Simulation summary

| Formula | Space group | Theory | Rigidity modulus [GPa] | Elastic modulus [GPa] |
|---|---|---|---|---|
| Tm3Ru2Ge3 | Cmcm | PBEsol | 63 | 162 |